At the HSE06 level, AgCuMgSiS4 (Pc) shows a calculated energy gap of 3.13 eV.
At the r²SCAN level, Mn6Sn2C3 (P42/m) shows a weighted surface energy γ̄ (Wulff shape) of 1.11 J/m2, a proportion of the equilibrium particle surface occupied by the dominant facet type of 48 %, a flatness of the crystal's equilibrium form of 1, a Wulff shape elongation of 1.31, an equilibrium morphology sphericity of 0.91 and an E_form (5 nm NP) of 0.121 eV per atom.
At the r²SCAN, against HSE06's band edges level, Li on Mg's site in CuMg8Zn6AlSe16 (I-42m) shows a defect acceptor level above the valence band edge of 0.67 eV, a min(E_T − E_V, E_C − E_T) for the deepest defect level of 0.67 eV, a photon energy at the acceptor emission maximum of 1.35 eV and a defect capture barrier E_b (classical) of 2.13 eV.
At the r²SCAN level, Al3O3(PO4) (C2) shows a ρ of 2.76 g/cm³, an energy above the lowest-energy combination of other phases of 92 meV per atom and an E_coh per atom of 6.07 eV per atom.
According to r²SCAN, ThTe (Fm-3m) has a ρ of 9.46 g/cm³, an E_coh per atom of 5.27 eV per atom and an electronic density of states at the Fermi level N(E_F) of 0.811 per eV per atom. As measured, ThTe (CsCl type, Pm-3m) has a density of 10.65 g/cm³ (X-ray density).
At the r²SCAN+U+rVV10 level, the (001) facet of Ni4MnRe2As4TeO26 (P-1) shows a CBM depth below vacuum (semi-local functional) of 6.49 eV and an ionization potential (semilocal DFT) of 9.19 eV.
At the r²SCAN+rVV10 level, Bi2MgO4 (P21/c) shows a shear modulus G of 24 GPa and a tensile modulus of 62 GPa.
At the r²SCAN level, the (211) surface of Nb2In4Ga (P4/mbm) (slab: large) shows an E_ads(H) from r2SCAN of -0.42 eV, an E_ads(N) from r2SCAN of -1.24 eV and a r2SCAN-calculated ΔΔE_ads(H − N) of 0.83 eV.